The band of the skeletal bend at CH bonded to two C and Hf (the lower in wavenumber of 2 such; 4 modes per cell) at the reacting site before the step O-Hf(C5H5)2Cl* + H2O → O-Hf(C5H5)2(OH)* + HCl (earlier: HfCp2Cl2 binds at O-H and loses Cl as HCl) on α-cristobalite SiO2(101) with 4.9 single silanols per nm² (1.6 nm² cell) was studied in r2SCAN+rVV10 (remark: such values missed their lab check in r2SCAN+rVV10), where its harmonic wavenumber of the band's lowest mode equals 620 cm-1 and its harmonic wavenumber of the band's highest mode equals 638 cm-1. The band of the Si-N stretch of NH2 bonded to Si (2 modes per cell) at the reacting site before the step N-H* + Hf(NEtMe)4 → N-Hf(NEtMe)3* + HNEtMe on Si(100)-(2×1), with one NH2 and one H on each dimer, and every NH2 on the same side of the row (1.2 nm² cell) was studied in r2SCAN+rVV10, where its harmonic wavenumber of the band's lowest mode equals 799 cm-1 and its harmonic wavenumber of the band's highest mode equals 811 cm-1.